Calculated properties

Calculations on Al(CH3CH(CH3)O)(N(CH3)2)2 adsorbed on Al-terminated γ-TiAl(110) with rev-vdW-DF2 yield a vibrational zero-point energy change accompanying adsorption of 0.06 eV, a net QTAIM charge on the adsorbate of -1.26 e, an adsorption-induced work function change at a coverage of one adsorbate per 1.83 nm² of -0.82 eV and a largest harmonic frequency of the adsorbed species of 3037 1/cm. Calculations on gaseous W(NtBu)2(NMe2)2 (name: bis(tert-butylimido)bis(dimethylamido)tungsten (BTBMW)) with ωB97M-V//ωB97X-D3(BJ) (remark: not checked against measurements) yield an IP_vert of 7.24 eV, a first adiabatic ionization energy of 7.13 eV, an adiabatic EA of 0.16 eV and a VDE of the anion of 1.24 eV. Calculations on the reaction Ru(EtCp)(dmpd)* → Ru(dmpd)* + (EtCp)* on Ru(0001) precovered with 7.5 O per nm² (1.59 nm² cell, dmpd: 2,4-dimethylpentadienyl) with optB88-vdW//rev-vdW-DF2 (remark: the same calculation in rev-vdW-DF2 missed its lab check on clean surfaces' barriers; any barrier to entering the layer is left out; DFT didn't follow the whole path) yield an E_a,app (from the gas-phase reactant) of -0.26 eV. Calculations on the third intermediate in the aqueous cleavage of the Si-N bond of Si(NH2)2(OH)-N(SiH3)2 (a cluster model of silicon nitride) by HF2⁻ (3 further explicit waters, etchant at 1 mol/L, associative path; at this point: adduct) with B3LYP-D4/C-PCM yield a Si–N distance to the leaving group of 2.035 angstrom, a Si-F bond length (entering group) of 1.664 angstrom and an angle θ between the newly formed bond and the bond to the leaving group (LG) of 86 degrees. Calculations on the electron-induced dipolar dissociation of gaseous SiH2(NH2)2 into H⁻ and SiH(NH2)2⁺ with ωB97M-V//ωB97X-D3(BJ) (remark: not checked against measurements) yield a thermodynamic energy threshold E_thr at 0 K of 8.96 eV. Calculations on the C-decorated Σ9 (221)[1-10] symmetric tilt grain boundary in bcc Mo (interstitial, 1.12 solute atoms per nm²) with r2SCAN meta-GGA yield a shortest carbon-molybdenum distance of 2.09 angstrom, a Bader charge q_B of the C impurity of -1.54 e and a GB expansion along the plane normal, referenced to the clean GB of 0.05 angstrom. With r²SCAN+rVV10, we obtain for the reaction Sn* + 4 F* + 2 CH4(g) → Sn vacancy + SnF2(CH3)2(g) + 2 HF(g) at a top Sn atom (originally bonded to 6 F) on SnF4(001) (1.65 nm² cell) (remark: this method missed its lab check on which materials etch) a ΔE_overall per atom removed of 5.64 eV. Calculations on the gas-phase EI fragmentation NbCl5(OH2) + e⁻ → [NbCl4(OH2)]⁺ + Cl + 2e⁻ with ωB97M-V//ωB97X-D3(BJ) (remark: not checked against measurements) yield a thermodynamic energy threshold E_thr at 0 K of 10.34 eV. With B2GP-PLYP-D3(BJ)//ωB97X-D3(BJ), we obtain for the gas-phase dissociative ionization e⁻ + SiF2(OtBu) → SiF(OtBu)⁺ + F + 2 e⁻ (remark: not checked against measurements) a thermodynamic energy threshold E_thr at 0 K of 13.48 eV. Calculations on an isolated neutral Co–Sr atom pair (lowest electronic state found, relative to the separate atoms) with scalar-relativistic LDA (remark: not checked against measurements) yield an interaction potential at an internuclear distance of 2 Å of -1.987 eV and an interaction potential at an internuclear distance of 2.2 Å of -2.241 eV. With r²SCAN on HSE06 geometries, we obtain for a complex of an aluminum-for-gallium substitution and interstitial nitrogen in hexagonal GaN (charge 0, spin 1/2, about C1 symmetry, nucleus: Ga with 4 N at 1.91 to 1.95 Å, 2.49 Å from the atom with the most spin) (remark: the isotropic part lacks core polarization; in a test radical the isotropic part was over 25% off the all-electron value) a ⁶⁹Ga isotropic hyperfine coupling of 186 MHz and an anisotropic part (A∥ − a_iso)/2 of the ⁶⁹Ga hyperfine interaction of 19.9 MHz. Calculations on the reaction 2 RuCl4(g) + 7/3 Si3H8(g) → Ru2Si3(s) + 4 SiCl2(g) + 28/3 H2(g) with CCSD(T) with measured sublimation enthalpies and rev-vdW-DF2's formation energy of the solid yield a reaction enthalpy at 298 K of -10.45 eV. Calculations on aq. H2O2 oxidation of Ge(OH)3-SnH3 (Ge-Sn bond, GeSn cluster model) (3 further explicit waters, etchant at 1 mol/L, multistep oxidation) with ωB97M-V/C-PCM//B3LYP-D4 (remark: this method missed its lab check; the change with temperature is unreliable; probably too high, as this functional overestimates saddles with a long O-O bond) yield a log10(k_Eyring/s⁻¹) per bond at 80 °C with 1 mol/L etchant of -5.9. With r²SCAN+rVV10, we obtain for polar orthorhombic (Pca21) HfO2 with Mg on 6.25% of the cation sites and compensating vacancies on 3.12% of the O sites ((111) film at +2% biaxial strain, one quasi-random Hf30Mg2O62 cell, single domain, axis 1 the long one and 3 along the polarization as counted from fluorite) (remark: not checked against measurements) a substrate-clamped piezoelectric constant d33,f in the out-of-plane direction of 4.41 pm/V. With r²SCAN+rVV10, we obtain for initially bare Ag(111), after adsorbing 4.6 Cl per nm² (0.86 nm² cell) (remark: this method missed its lab check on level shifts) a work function of 5.82 eV and a ΔWF vs. unmodified surface of 1.31 eV. Calculations on an O atom (bonded to 3 Ga; 3.16 Å from the defect) at an O vacancy (charge 0; the missing O was bonded to 2 Ga and 2 Zn; nearest metals Ga at 1.5 Å, Ga at 1.7 Å, Zn at 2.5 Å, Zn at 2.6 Å and Ga at 3.3 Å) in amorphous ternary oxide containing gallium and zinc in a mole ratio of 5 to 1 with HSE06 on r²SCAN geometries (remark: such values missed their lab check; a learned potential made the glass) yield a C_Q (e²qQ/h) of ¹⁷O of 5.59 MHz. With r²SCAN on r²SCAN+rVV10 geometries, we obtain for a surface Si atom (bonded to 4 N; 3.6 Å below the adsorbate-free surface's top heavy atom) beside intact adsorbed BuNH2 on amorphous Si3N4 with 4.3 NH2 and 4.3 NH per nm² (coverage 0.86 per nm²) (remark: one small patch, and a learned potential made the glass; the surface is metastable, as it has a lower form; a bond of the surface opens) a ground-state Bader charge of Si of 3.06 e and a Bader charge of Si with the core hole (hole charge included) of 2.98 e. Calculations on CH3C(C)CH3_ads on tungsten (110) with RPBE//rev-vdW-DF2 (remark: the same calculation in rev-vdW-DF2 missed its lab check) yield a formation energy referenced to gas-phase CH4 and H2 of 3.36 eV. With PBE0-D3(BJ)//ωB97X-D3(BJ), we obtain for the gas-phase ion-pair formation e⁻ + Si(NMe2)2(OMe) → Si(NMe2)2⁺ + OCH3⁻ + e⁻ (remark: not checked against measurements) a thermodynamic energy threshold E_thr at 0 K of 8.82 eV. Calculations on the gas-phase dissociative electron attachment e⁻ + NbMe2 → NbMe⁻ + CH3 with CCSD(T)//ωB97X-D3(BJ) (remark: not checked against measurements; a ground state's spin is unsure) yield a thermodynamic energy threshold E_thr at 0 K of 2.02 eV. Calculations on an O atom (bonded to 1 Ga and 2 Zn; 3.47 Å from the defect) at an O vacancy holding two H (charge +2; as one H on metal and a hydroxyl; the missing O was bonded to 2 Ga and 1 Zn; nearest metals Ga at 1.7 Å, Ga at 2.1 Å, Zn at 2.2 Å, Zn at 3.3 Å and Zn at 3.5 Å) in amorphous ternary oxide containing gallium and zinc in a mole ratio of 1 to 1 with HSE06 on r²SCAN geometries (remark: such values missed their lab check; a learned potential made the glass) yield a C_Q (e²qQ/h) of ¹⁷O of 5.66 MHz. With LAK + Boltzmann transport with a constant relaxation time, we obtain for rutile OsO2 (r2SCAN structure) (remark: the same calculation in r2SCAN missed its lab check on Hall coefficients for a constant mean free path; a component's sign depends on the scattering that is assumed) a weak-field ordinary Hall coefficient at 295 K with the magnetic field along the a axis of 3.19 ×10⁻¹⁰ m³/C, a weak-field ordinary Hall constant at 295 K for a c-axis field (positive if hole-like) of -1.92 ×10⁻¹⁰ m³/C and a directional mean of the ordinary Hall coefficient for ω_cτ ≪ 1 at 295 K (R_H < 0 for electrons) of 1.49 ×10⁻¹⁰ m³/C. With r2SCAN meta-GGA, we obtain for an In atom (neighbours O at 2.06, 2.17, 2.20 and 2.44 Å; H at 1.75 Å; nearest metal Zn at 3.07 Å; 1.75 Å from the defect) at an O vacancy holding two H (charge 0; as two H on metals; the missing O was bonded to 1 In and 3 Zn; nearest metals Zn at 1.9 Å, Zn at 2.1 Å, In at 2.1 Å, Zn at 2.8 Å and Zn at 3.3 Å) in amorphous 3:1:1 indium-gallium-zinc oxide (remark: not checked against measurements; a learned potential made the glass; with the core hole its sign may differ) an initial-state contribution to the In 1s binding energy shift from the average over In atoms in the defect-free film of 0.53 eV and an In 1s BE shift (initial state only, same atom, defective minus pristine) of 0.10 eV. With DFT (PBEsol), we obtain for tetragonal (P42/nmc) ZrO2 with Nd on 6.25% of the cation sites and compensating vacancies on 1.56% of the O sites (stress-free, one quasi-random Zr30Nd2O63 cell) (remark: not checked against measurements; the cell is held, and may deform if free) a mean high-frequency relative permittivity of 5.52.